Computed values

Crystal	Symmetry	Case	Method	Remark	Result
ZrSnSe3	P21/m	-	rev-vdW-DF2	-	energy of formation -1.0 eV/atom
Nd8V7SiO32	I222	-	r²SCAN	-	volume 14 Å³/atom
CoPt2	R-3m	-	r²SCAN	-	energy of formation -0.1 eV/atom
Hf3Ge7TcSiF32 (100)	Pm	-	r2SCAN+rVV10	may be polar	surface energy 0.3 J/m2
Hg5TeS4	I-4	-	r2SCAN+rVV10	-	energy of formation -0.2 eV/atom
Cs3Zn3As2P (111)	Cmcm	-	r²SCAN	-	surface energy 0.3 J/m2
Sc4Te5Se	C2/m	-	r2SCAN+rVV10	-	bulk modulus 42 GPa
SrInGe4N7	P63mc	-	DD-RSH-CAM with spin-orbit coupling	-	calculated excess of the least direct gap over the band gap by DD-RSH-CAM 0.00 eV
β-V2N (10-10)	P-31m	-	r²SCAN	-	surface energy 3.0 J/m2
K2PdSe2	Immm	-	r2SCAN+rVV10	-	volume 26 Å³/atom
Ga2SiSe4	I222	-	r2SCAN+rVV10	-	energy of formation -0.5 eV/atom
Ta3Ag2	C2/m	(001) surface	r²SCAN	-	work function 4.0 eV
LiTa4Se8	P63/mmc	-	r2SCAN+rVV10	-	net moment 0.0 μB/atom
Sc6Ir7Ga16	Fm-3m	-	r²SCAN	-	shear modulus 48 GPa; Young's modulus 130 GPa
InTiTe2	R-3m	-	r2SCAN+rVV10	-	energy of formation -0.6 eV/atom
Ti6GaC5Sb	P3m1	-	r²SCAN	-	shear modulus 127 GPa; Young's modulus 308 GPa
Nb10O23 (001)	C2/m	-	r²SCAN	-	work function 2.9 eV
Li4BeAl6SiO8N4	Pmn21	-	r2SCAN+rVV10	-	energy of formation -2.5 eV/atom
La5Al3Ge3O18	P-1	-	HSE	-	net moment 0.0 μB/atom
alpha-AgVO3 (021)	-	-	r²SCAN	-	surface energy 0.5 J/m2
ThTeS	P4/nmm	-	r²SCAN	-	shear modulus 36 GPa; Young's modulus 94 GPa
Mg3In4	Cmmm	-	r2SCAN+rVV10	-	energy of formation -0.1 eV/atom
MgCdS2 (010)	Pna21	-	r2SCAN+rVV10	-	surface energy 0.7 J/m2
NbNiP	Pnma	-	r²SCAN	-	bulk modulus 234 GPa